Computed values

Compound, Case, Functional, Remark, Result
sublimation Ga2(C6H12NO)2(Me)4(s) → Ga2(C6H12NO)2(Me)4(g) (C6H12NO has SMILES CC([O-])=NC(C)(C)C), "molecular crystal, space group P-1, hypothetical packing copied from the Al analogue", r²SCAN-D4//rev-vdW-DF2, the same calculation in rev-vdW-DF2 missed its lab check on differences between like compounds; a free molecule has an imaginary mode, static sublimation energy (no vibrations) 113.8 kJ/mol; sublimation enthalpy at 298 K 106.7 kJ/mol; D4 dispersion part of the static sublimation energy 80.5 kJ/mol
bare Ru(0001), "reaction AlMe3 → C3H8Al* + H* (by C-H scission; AlMe3 = trimethylaluminium) at a full inhibitor layer of butanethiol (bound by BuSH → C4H9S* + ½ H2; 5.7 per nm²), 1.57 nm² cell, gas at 10 Pa", transition-state theory on optB88-vdW//r²SCAN+rVV10, "not checked against measurements; a higher saddle may lie on the way; from a constrained structure, not a true saddle; other bonds change too; the inhibitors move aside, over an unknown barrier; the top may be a constrained point on the way into the layer; with estimated vibrations", "log10 of the net rate per site in s⁻¹, ignoring competing reactions (150 °C) -27.4; log10 of the net rate per site in s⁻¹, ignoring competing reactions (250 °C) -22.4; log10 of the net rate per site in s⁻¹, ignoring competing reactions (350 °C) -19.0"